Compound  Space group  System  Theory  Longest distance from Al to its first shell of neighbours [Å]  Strain normal to the (001) plane [%]
ordered Ga0.2Al0.8P  Cm  -1% biaxial strain in the (001) plane  PBEsol  2.365  0.842